Computed values

Crystal; Symmetry; System; Functional; Remark; Result
RhCo2Ni; I4/mmm; (100) surface plane, 5.4 Å film; vdW-DF2; -; "electronic density of states near the Fermi level (within about 0.2 eV) 1.626 states/eV per atom; near-EF spin polarization -59.63 %; maximum atom-resolved spin moment 1.895 μB"
TiTaNb2N4; P4mm; (110) surface plane, 6.5 Å film; DFT (r2SCAN); -; electronic density of states near the Fermi level (within about 0.2 eV) 0.345 states/eV per atom
PtAgCu5Al; R3m; (11-20) surface plane, 6.2 Å film; hybrid DFT (HSE06); doubtful; electronic density of states near the Fermi level (within about 0.2 eV) 0.279 states/eV per atom
Ti3Cu; P4/mmm; -; DFT-PBEsol; -; "electronic density of states near the Fermi level (within about 0.2 eV) 0.893 states/eV per atom; average Fermi velocity 2.239 10⁵ m/s"
TiPtAu; I4mm; -; r2SCAN+SOC; -; "electronic density of states near the Fermi level (within about 0.2 eV) 0.431 states/eV per atom; average Fermi velocity 4.250 10⁵ m/s"
VCr2; I4/mmm; (001) surface plane, 17.2 Å film; DFT-PBEsol; -; "electronic density of states near the Fermi level (within about 0.2 eV) 0.630 states/eV per atom; near-EF spin polarization 8.35 %; maximum atom-resolved spin moment 1.966 μB"
BaSr2Ga2Si2; Immm; (100) surface plane, 10.4 Å film; hybrid DFT (HSE06); -; electronic density of states near the Fermi level (within about 0.2 eV) 0.572 states/eV per atom
MgGa; Cmcm; (100) surface plane, 9.8 Å film; DFT (r2SCAN); doubtful; electronic density of states near the Fermi level (within about 0.2 eV) 0.315 states/eV per atom
CoAg3Cu2; C2/m; (100) surface, 8.2 Å film; HSE12; -; "electronic density of states near the Fermi level (within about 0.2 eV) 0.291 states/eV per atom; near-EF spin polarization -4.14 %; maximum atom-resolved spin moment 1.972 μB"
Zr8Cu; I4/mmm; (001) surface plane, 6.3 Å film; DFT (r2SCAN); -; electronic density of states near the Fermi level (within about 0.2 eV) 1.267 states/eV per atom
ZrCoPt2; I4/mmm; (100) surface plane, 3.9 Å film; DFT (r2SCAN); -; "electronic density of states near the Fermi level (within about 0.2 eV) 0.882 states/eV per atom; maximum atom-resolved spin moment 2.013 μB"
PtNi3; R-3m; (10-10) surface plane, 4.5 Å film; BEEF-vdW; -; "electronic density of states near the Fermi level (within about 0.2 eV) 1.805 states/eV per atom; near-EF spin polarization -75.55 %; maximum atom-resolved spin moment 0.854 μB"
CaPdPtGe2; I-4m2; (100) surface, 8.6 Å film; HSE12s+SOC; -; electronic density of states near the Fermi level (within about 0.2 eV) 0.413 states/eV per atom
CoIn; P6/mmm; (10-11) surface plane, 10.4 Å film; HISS; -; "electronic density of states near the Fermi level (within about 0.2 eV) 0.235 states/eV per atom; near-EF spin polarization 9.13 %; maximum atom-resolved spin moment 1.902 μB"
FePd2Au; P4/mmm; (110) surface plane, 5.9 Å film; rMS-RPBEl; -; "electronic density of states near the Fermi level (within about 0.2 eV) 0.613 states/eV per atom; near-EF spin polarization -52.62 %; maximum atom-resolved spin moment 3.363 μB"
Zr5Te4; I4/m; -; hybrid DFT (HSE06); -; electronic density of states near the Fermi level (within about 0.2 eV) 0.512 states/eV per atom